| formula | system | method | remark | saddle-point energy with respect to the gaseous reactant [eV] |
|---|---|---|---|---|
| the reaction HCOOH* → HCOO* + H* on Mo(110) precovered with 8.9 Cl per nm² | 1.12 nm² cell | RPBE//rev-vdW-DF2 | the layer rearranges into a higher form than its reference, and a lower one may exist; any barrier to entering the layer is left out | 1.46 |
| reaction Ru(PhEt)(chd)* → Ru(cyclo[C(CH2CH2)CHCHCHCHCH])(chd)* + H* on Ru(10-15) | PhEt: ethylbenzene, chd: 1,3-cyclohexadiene | optB88-vdW//rev-vdW-DF2 | the same calculation in rev-vdW-DF2 missed its lab check | -4.78 |
| the reaction HCOOH* → COOH* + H* on Rh(111) precovered with 6.0 CO per nm² | 1.01 nm² cell | r2SCAN+rVV10//rev-vdW-DF2 | the same calculation in rev-vdW-DF2 missed its lab check on clean surfaces' barriers; any barrier to entering the layer is left out; the slab's lower magnetic state isn't used | -0.73 |